Crystal; Symmetry; System; Theory; Thermopower at n = 10¹⁹ cm⁻³ and T = 300 K within the constant scattering time approximation [μV K⁻¹]; Seebeck coefficient at room temperature and a hole concentration of 10¹⁹ cm⁻³ in the constant relaxation time approximation [μV K⁻¹]
trigonal MgInAsTe; P3m1, trigonal; temperature: 300, doping: 19; a constant relaxation time in r²SCAN with spin-orbit coupling; -57; 229